[r²SCAN] TaMnB4 [R3m]: magnetization M = 0.34 μ_B/atom
[GGA-PBE] Ga2InB3N6 [P3m1]: electron effective mass = 0.43 m0
[PET-OMAD-S+D3(BJ) (machine-learned potential)] Cu2In2S3Se [C2] (remark: without LO-TO splitting): highest-frequency Γ mode without LO–TO splitting = 324 1/cm
[r²SCAN] HfZrCSe [R3m] (remark: doubtful: the smearing may have much effect on the result): Fermi-level density of states = 0.245 states/eV per atom
[HSE06@PBE] Mo4S5Se3 [Cm]: computed E_gap = 1.16 eV
[GGA-PBEsol] ReO3-type WO3 (remark: doubtful: it includes the strain energy of another functional's geometry): E_form = -2.16 eV/atom [experimental value: formation enthalpy = -843 kJ/mol (ReO3 type)]
[r²SCAN] orthorhombic tridymite (SiO2) [C2221], uniaxially strained by +4.5% along [010]: electron effective mass = 0.56 m0 [experimental value: SiO2 (amorphous): electron mass = 0.5 m_e (film, tunnelling effective mass, thermally grown thin oxide, Fowler-Nordheim tunnelling)]
[r²SCAN] Zr5Ge3 [P63/mcm]: average DOS within approximately ±0.4 eV of the Fermi level = 0.443 states/eV per atom